| formula | symmetry | theory | result | measured |
|---|---|---|---|---|
| hexagonal lithium peroxide | - | the RPA on formation and cohesion (on r²SCAN's orbitals) | cohesive energy in the random-phase approximation 3.55 eV per atom; RPA formation energy -1.604 eV per atom | formation enthalpy = -636 kJ/mol (hexagonal) |
| tetragonal Ca2TiO4 | I4/mmm | the RPA on formation and cohesion (on r²SCAN's orbitals) | cohesive energy in the random-phase approximation 5.80 eV per atom | - |
| Hf4TaOs5 | P4/mmm | the RPA on formation and cohesion (on r²SCAN's orbitals) | cohesive energy in the random-phase approximation 8.31 eV per atom; RPA formation energy -0.622 eV per atom | - |
| Li2O | Fm-3m | the RPA on formation and cohesion (on r²SCAN's orbitals) | cohesive energy in the random-phase approximation 3.82 eV per atom; RPA formation energy -2.05 eV per atom | cohesive energy = 4.0355 eV per atom (cubic, 0 K), formation enthalpy = -599 kJ/mol, or -2.07 eV/atom (298 K) |
| fluorite-type cobalt disilicide | Fm-3m | the RPA on formation and cohesion (on r²SCAN's orbitals) | cohesive energy in the random-phase approximation 4.70 eV per atom | cohesive energy = 341.1 kcal/mol (latent heat of sublimation) |
| YScS2 | R-3m | the RPA on formation and cohesion (on r²SCAN's orbitals) | cohesive energy in the random-phase approximation 5.56 eV per atom; RPA formation energy -2.14 eV per atom | - |
| hexagonal Ti3Si | P63/mmc | the RPA on formation and cohesion (on r²SCAN's orbitals) | cohesive energy in the random-phase approximation 4.99 eV per atom | - |
| cubic BaF2 | Fm-3m | the RPA on formation and cohesion (on r²SCAN's orbitals) | cohesive energy in the random-phase approximation 5.21 eV per atom; RPA formation energy -4.126 eV per atom | cohesive energy = 1533 kJ/mol, or 5.296 eV per atom (atomization energy of the solid, per formula unit), formation enthalpy = -1207.1 kJ/mol (298 K) |
| tetragonal Sc5Te4 | I4/m | the RPA on formation and cohesion (on r²SCAN's orbitals) | cohesive energy in the random-phase approximation 4.23 eV per atom; RPA formation energy -1.06 eV per atom | - |
| monoclinic Ba2O(SO4) | C2/m | the RPA on formation and cohesion (on r²SCAN's orbitals) | cohesive energy in the random-phase approximation 4.81 eV per atom; RPA formation energy -2.48 eV per atom | - |
| monoclinic Na4P2S6 (sodium hexathiohypodiphosphate) | C2/m | the RPA on formation and cohesion (on r²SCAN's orbitals) | cohesive energy in the random-phase approximation 3.29 eV per atom; RPA formation energy -1.03 eV per atom | - |
| BiSb3S6 | P21/m | the RPA on formation and cohesion (on r²SCAN's orbitals) | cohesive energy in the random-phase approximation 3.03 eV per atom; RPA formation energy -0.319 eV per atom | - |
| hexagonal Ti4Al3 | P6/mmm | the RPA on formation and cohesion (on r²SCAN's orbitals) | cohesive energy in the random-phase approximation 4.35 eV per atom | - |
| α-lithium nitride | - | the RPA on formation and cohesion (on r²SCAN's orbitals) | cohesive energy in the random-phase approximation 2.71 eV per atom; RPA formation energy -0.45 eV per atom | formation enthalpy = -164.93 kJ/mol (298 K, solution calorimetry) |
| hexagonal LiSrP | P63/mmc | the RPA on formation and cohesion (on r²SCAN's orbitals) | cohesive energy in the random-phase approximation 3.25 eV per atom; RPA formation energy -1.15 eV per atom | - |
| monoclinic Nb5C2 | C2/c | the RPA on formation and cohesion (on r²SCAN's orbitals) | cohesive energy in the random-phase approximation 7.43 eV per atom; RPA formation energy -0.43 eV per atom | - |
| tetragonal Cu3Zn | I4/mmm | the RPA on formation and cohesion (on r²SCAN's orbitals) | cohesive energy in the random-phase approximation 2.81 eV per atom; RPA formation energy -0.091 eV per atom | Cu3Zn (phase not stated): formation enthalpy = -30.1 kJ/mol (298 K) |
| 1T-zirconium disulfide | - | the RPA on formation and cohesion (on r²SCAN's orbitals) | cohesive energy in the random-phase approximation 5.53 eV per atom | cohesive energy = 5.98 eV per atom (heats of formation) |
| orthorhombic TiP2 (titanium diphosphide) | Pnma | the RPA on formation and cohesion (on r²SCAN's orbitals) | cohesive energy in the random-phase approximation 4.59 eV per atom | - |
| tetragonal Cu3GaS4 | I-42m | the RPA on formation and cohesion (on r²SCAN's orbitals) | cohesive energy in the random-phase approximation 3.39 eV per atom; RPA formation energy -0.46 eV per atom | - |
| PdAu3In | Cmcm | the RPA on formation and cohesion (on r²SCAN's orbitals) | cohesive energy in the random-phase approximation 3.45 eV per atom | - |
| rhombohedral CaMgTe2 | R-3m | the RPA on formation and cohesion (on r²SCAN's orbitals) | cohesive energy in the random-phase approximation 3.29 eV per atom; RPA formation energy -1.45 eV per atom | - |
| rhombohedral Bi6MoO12 | R-3 | the RPA on formation and cohesion (on r²SCAN's orbitals) | cohesive energy in the random-phase approximation 4.13 eV per atom; RPA formation energy -1.45 eV per atom | - |
| tetragonal ordered CdTe0.2S0.8 | I-4m2 | the RPA on formation and cohesion (on r²SCAN's orbitals) | cohesive energy in the random-phase approximation 2.52 eV per atom; RPA formation energy -0.70 eV per atom | - |
| orthorhombic TaSi | Immm | the RPA on formation and cohesion (on r²SCAN's orbitals) | cohesive energy in the random-phase approximation 6.70 eV per atom; RPA formation energy -0.432 eV per atom | - |
| monoclinic MgBe2Te3 | Cc | the RPA on formation and cohesion (on r²SCAN's orbitals) | cohesive energy in the random-phase approximation 3.10 eV per atom; RPA formation energy -0.70 eV per atom | - |
| orthorhombic RaBiO2I | Cmcm | the RPA on formation and cohesion (on r²SCAN's orbitals) | cohesive energy in the random-phase approximation 3.98 eV per atom; RPA formation energy -1.981 eV per atom | - |
| PbCuF6 | P-1 | the RPA on formation and cohesion (on r²SCAN's orbitals) | cohesive energy in the random-phase approximation 3.15 eV per atom; RPA formation energy -1.83 eV per atom | - |
| Tc3Ru | P63/mmc | the RPA on formation and cohesion (on r²SCAN's orbitals) | cohesive energy in the random-phase approximation 6.90 eV per atom; RPA formation energy -0.062 eV per atom | - |
| cubic Ag2MoO4 (silver molybdate) | Fd-3m | the RPA on formation and cohesion (on r²SCAN's orbitals) | cohesive energy in the random-phase approximation 4.28 eV per atom; RPA formation energy -1.19 eV per atom | formation enthalpy = -200.5 kcal/mol (298 K) |
| Al2As2Te5 | P-3m1 | the RPA on formation and cohesion (on r²SCAN's orbitals) | cohesive energy in the random-phase approximation 2.76 eV per atom; RPA formation energy -0.183 eV per atom | - |
| BaSi6N8 | Imm2 | the RPA on formation and cohesion (on r²SCAN's orbitals) | cohesive energy in the random-phase approximation 5.69 eV per atom; RPA formation energy -1.24 eV per atom | - |